Within r2SCAN, an O atom (bonded to 2 Ga and 2 Zn; 3.54 Å from the defect) at an O vacancy holding one H (charge -1; as H on metal; the missing O was bonded to 1 In, 1 Ga and 1 Zn; nearest metals Zn at 1.6 Å, In at 2.0 Å, Ga at 2.5 Å, Zn at 3.1 Å and Zn at 3.5 Å) in a-InGaZnO4 (cooling rate 270 K/ps) (remark: not checked against measurements; a learned potential made the glass; it may ionize in a larger cell; metals trap two of the electrons, and in HSE06 such forms are almost never as stable as charge +1; includes a lasting rearrangement of the glass; without the cell's charged background, about 0.2 eV higher per unit of positive charge; with the core hole its sign may differ) is found to have an O 1s binding energy shift in the initial-state approximation, relative to the O mean in the pristine film of 0.35 eV and a defect-induced initial-state shift in the O 1s binding energy of the same atom of -0.04 eV.